Calculated properties

Task: estimate the r²SCAN+rVV10 result for Ca3Al2Sb4 in Pnnm.
Answer: bandgap pressure coefficient α_P -70.0 meV/GPa, calculated band-gap deformation potential dE_g/d ln V 2.96 eV, calculated hydrostatic deformation potential of the lowest direct gap (dE/d ln V) 2.96 eV and B 42.3 GPa